dissociative electron attachment to gas-phase CF2BrI yielding Br⁻ and CF2I was studied in PBE0-D3(BJ)//ωB97X-D3(BJ) (remark: not checked against measurements), where its thermochemical onset at 0 K equals -0.65 eV.